First-principles data

According to revTPSS, orthorhombic Al6Rh3WNb2 in #65 (remark: doubtful: it includes the strain energy of another functional's geometry) has a ΔE_mix vs. P4/mmm NbRhAl2 and P4/mmm WRhAl2 of -2.303 meV/atom.